Simulation summary

[DFT (PBEsol)] CaAu4Al8Si in P4mm, neutral vacancy on the Au sublattice (site 1 of 4), 28-atom host supercell: density of states within about 0.4 eV of the Fermi level = 0.309 states/eV per atom
[HSE06 hybrid DFT] HfTa in Pm-3m: bulk modulus = 141 GPa